Computed values

r2SCAN ΔSCF gives the complex formed by chlorine substituting for selenium and a vacant selenium site in 2H-tungsten diselenide [P63/mmc] (2H polytype, at the measured lattice, charge +1, atom: Se with 3 W at 2.52 to 2.53 Å and 1 Cl at 3.25 Å, 3.2 Å from the defect) (remark: such values missed their lab check, which had only other elements) a Se 3d core-electron binding energy shift (ΔCEBE) relative to the pristine lattice of 0.48 eV, an initial-state component of the selenium 3d XPS chemical shift, referenced to the defect-free host of 0.50 eV and a screening contribution to the Se 3d binding-energy shift with respect to the pristine crystal of -0.02 eV.